First-principles data

According to DFT (LDA), HfO₂:(Ba,Mo) in the polar Pca2₁ phase, on 6.25% and 6.25% of cation sites respectively (fully relaxed, one Hf₂₈Ba₂Mo₂O₆₄ special quasirandom structure (SQS), single-domain, x_1 along the long axis and x_3 along P, with P referenced to fluorite) (remark: not checked against measurements) has a piezoelectric constant d33,f of a clamped film (along c) of -5.85 pm/V.
At the r²SCAN+rVV10 level, polar orthorhombic HfO₂ with Si substituting for 6.25% of the cations ((001)-oriented film, ε = -3% (biaxial), one Hf₃₀Si₂O₆₄ special quasirandom structure, monodomain, x1 along the long cell axis, x3 along P referenced to fluorite) (remark: not checked against measurements; functionals disagree widely) shows a piezoelectric constant d33,f of a clamped film (along its normal) of 0.08 pm/V.